Computed values

Compound	Symmetry	Case	Method	Remark	Surface energy γ [J m-2]
Li3ClI2	Imm2	(100) surface, 8.6 Å film	BEEF-vdW	doubtful: it includes the strain energy of another functional's geometry	0.2
Au3InSn(100) surface	Pmmn, #59	3.7-Å-thick slab	BLYP	doubtful: it includes the strain energy of another functional's geometry	0.3